{"formula": "PbSn2GeTe4", "sg": "Pm", "xc": "AMSET without the carriers' screening of phonons (r2SCAN's bands fitted to HSE06's, with spin-orbit coupling)", "mobility with 10¹⁹ holes per cm³ at 600 K by AMSET [cm²/(V s)]": 75}
{"formula": "chalcopyrite Ga2SbAs", "xc": "AMSET without the carriers' screening of phonons (r2SCAN's bands fitted to HSE06's, with spin-orbit coupling)", "mobility with 10¹⁹ holes per cm³ at 600 K by AMSET [cm²/(V s)]": 126}